Calculated properties

We ran r2SCAN on Ag3PO4 (space group Pmn21, #31) and found that its CBM effective mass is 0.42 m_e.
When C14H8Br2S2 (space group C2/c, #15) is calculated with r2SCAN+rVV10, the CBM effective mass is 1.20 m_e.
When RbLiCrO4 (space group P63, #173) is calculated with r2SCAN, the CBM effective mass is 8.50 m_e.
When Rb2Ti(PO4)2 (space group P-3) is calculated with r2SCAN, the CBM effective mass is 4.10 m_e.
We ran r2SCAN on Bi3O2F5 (space group Pnma, #62) and found that its CBM effective mass is 0.77 m_e.
When MgSO3 (space group R-3, #148) is calculated with r2SCAN, the CBM effective mass is 7.20 m_e.
When LaZnBiO (space group P4/nmm, #129) is calculated with r2SCAN, the CBM effective mass is 0.19 m_e.
When AgTaTeO6 (space group P-31c, #163) is calculated with r2SCAN, the CBM effective mass is 0.65 m_e.
When Sr2TiO3F2 (space group P4/nmm, #129) is calculated with r2SCAN, the CBM effective mass is 0.94 m_e.
When TlSb3F18 (space group P-3) is calculated with r2SCAN+rVV10, the CBM effective mass is 1.20 m_e.
We ran r2SCAN+rVV10 on TaO2Cl (space group Cmcm, #63) and found that its CBM effective mass is 0.51 m_e.
When Ca2AgBiS4 (space group Fmm2) is calculated with r2SCAN, the CBM effective mass is 0.26 m_e.
When La2NiMnO6 (space group C2/m, #12) is calculated with r2SCAN+U, the CBM effective mass is 1.20 m_e.
When Sr4TeS3 (space group R-3m, #166) is calculated with r2SCAN+rVV10, the CBM effective mass is 0.41 m_e.
We ran r2SCAN+U+rVV10 on C4H12CoO9 (space group Cc, #9) and found that its CBM effective mass is 45.00 m_e.
When SrBOF3 (space group P21/c, #14) is calculated with r2SCAN, the CBM effective mass is 0.57 m_e.
We ran r2SCAN+rVV10 on Rb2TiSe2S (space group P-1, #2) and found that its CBM effective mass is 13.00 m_e.
When Mo2O5 (space group Pmmn, #59) is calculated with r2SCAN+U+rVV10, the CBM effective mass is 0.78 m_e.
When FeC2O4·2H2O (space group C2/c) is calculated with r2SCAN+U+rVV10, the CBM effective mass is 3.50 m_e.
We ran r2SCAN+rVV10 on KTl2YCl6 (space group P21/c, #14) and found that its CBM effective mass is 1.40 m_e.
When TaNS (space group R-3m, #166) is calculated with r2SCAN+rVV10, the CBM effective mass is 0.50 m_e.
We ran r2SCAN on LiF3 (space group R-3m, #166) and found that its CBM effective mass is 1.50 m_e.
When B2S3 (space group P21/c, #14) is calculated with r2SCAN+rVV10, the CBM effective mass is 0.97 m_e.
When ZnMoF6 (space group R-3, #148) is calculated with r2SCAN+U, the CBM effective mass is 35.00 m_e.